NiAs-type manganese antimonide | GGA-PBE | DOS near EF (about ±0.2 eV) 0.605 states/eV per atom | spin polarisation of the electronic states near the Fermi level -6.64 % | maximum site-projected spin moment 3.222 μ_B [observed: ordered moment = 3.3 μB (powder, for Mn, 293 K, form factor extrapolated to H = 0, neutron diffraction)]
PtSTe (space group #156), sheet, 2-layer-thick film | PBE+D3(BJ) (remark: doubtful) | DOS near EF (about ±0.2 eV) 0.189 states/eV per atom
Al2NiNb (space group #119) | GGA-PBE | cell parameter a 3.803 Å | unit cell dimension c 8.203 Å
alpha-germanium monotelluride (space group #160), (11-20) face, 16.9 Å thick film | GGA-PBEsol | electron affinity χ 4.02 eV [observed: GeTe (R3m): electron affinity = 4.2 eV (2e+20 carriers per cm³, from Al-Al2O3-GeTe junction, tunnelling)]
rock-salt lead(II) telluride (space group #225), neutral point defect V_Pb, Te-rich limit, 32-atom supercell | GGA-PBE | E_form 1.37 eV
MgZnSSe (space group R3m), (11-20) surface, 4.0 Å film | WC | ionisation energy 6.37 eV
Hg2Cd2MgS2Te3 (space group #8) | HSE03 | calculated band-gap energy 0.78 eV
Hf2ZrCN2 (space group I4mm) | GGA-PBEsol | lowest optical phonon frequency at Γ (imaginary shown as negative) 136.2 cm^-1
Al6SbAs4P (space group #8) | GGA-PBEsol | crystallographic density Dx 3.640 g/cm3 | average distance from each atom to its closest neighbor 2.438 Å | cell parameter a 6.984 Å | unit cell dimension b 12.10 Å | unit cell dimension c 6.635 Å | interaxial angle β in the conventional cell 90.00 degrees
HfSi4C5 (space group #82), point defect N_C (next to 4 Si), substitution level 1/20 | GGA-PBE | ΔE_sub -0.44 eV
glaserite-type NaK3Se2O8, point defect Nb_Se, substitution level 1/6 | r2SCAN+D3(BJ)-ATM | ΔE_sub -3.64 eV
NbTaN2 (space group #187), (11-20) face, 6.0 Å thick film | GGA-PBE | average distance from each atom to its closest neighbor 2.070 Å | height difference between the highest and lowest nuclei in the film 4.403 Å | shortest interatomic contact 2.003 Å